First-principles data

When the reaction Ru(EtCp)2 → C14H17Ru* + H* (by C-H scission; Ru(EtCp)2 = bis(ethylcyclopentadienyl)ruthenium) at a full inhibitor layer of N,N-dimethylaniline (bound by PhNMe2 → C8H10N* + ½ H2; 1.9 per nm²), less one molecule per cell, on bare Ru(0001) slab (1.57 nm² cell) is calculated with rev-vdW-DF2//r2SCAN+rVV10 (remark: not checked against measurements), the reaction energy (from the separated reactants to the adsorbed products) is -1.58 eV.
When the reaction BHN(CH3)2* → N(CH3)2* + BH* on Mo(110) is calculated with optB88-vdW//rev-vdW-DF2 (remark: not checked against measurements), the reaction energy (each species adsorbed separately) is 0.44 eV.